Calculated properties

Formula	Symmetry	Theory	Result
KSbH2Br8	P-1	r2SCAN+rVV10 shifted to the HSE06 gap	refractive index at 589 nm (at 29° from b) 2.15; refractive index at 589 nm (at 22° from a) 2.33; refractive index at 589 nm (nearly perpendicular to the ab plane) 2.38
rhombohedral Nb2V3Si (niobium vanadium silicide)	R-3m	r2SCAN	nearest neighbours (V–V) 2.45 Å; nearest neighbours (V–Si) 2.55 Å; nearest neighbours (Nb–Si) 2.87 Å
Sc3RuGaAl2Ge2	Amm2	r2SCAN	formation energy -0.82 eV/atom
monoclinic Ba2SrAl2As4 (barium strontium aluminum arsenide)	C2/m	r2SCAN+rVV10	hole mass (at 10° from c) 0.38 m_e; hole mass (along b) 0.77 m_e; hole mass (at 10° from the normal to the bc plane) 1.2 m_e
rhombohedral Na4PaNp3N8 (sodium protactinium neptunium nitride)	R-3m	r2SCAN	states at the Fermi level 0.15 per eV per atom
triclinic VO2 (vanadium dioxide)	P-1	r2SCAN+U	electrons per atom (filled shells, V 3d) 2.9; band centre from the valence band top (filled shells, V 3d) -3.70 eV; electrons per atom (filled shells, O 2p) 4.9; band centre from the valence band top (filled shells, O 2p) -4.07 eV
monoclinic Sr2CmOsO6	P21/c	HSE06	calculated least direct gap 2.47 eV
monoclinic Na2PbHf2Te6 (sodium lead hafnium telluride)	C2/m	r2SCAN+rVV10	calculated least direct gap 1.57 eV; calculated band gap with spin-orbit coupling 1.13 eV
monoclinic intermetallic La4RuSn2	C2/m	r2SCAN	resistivity times mean free path along worst axis 37.2 ×10⁻¹⁶ Ω m²
monoclinic Ir2GeSi	P21/c	r2SCAN	formation energy -0.55 eV/atom
Ag2ZrSe2S	C2/m	r2SCAN	energy above hull 61 meV/atom; cohesive energy 4.09 eV/atom; density 5.85 g/cm³
monoclinic La2SnF8 (lanthanum tin fluoride)	C2/m	r2SCAN+SOC	r2SCAN gap with the coupling 4.62 eV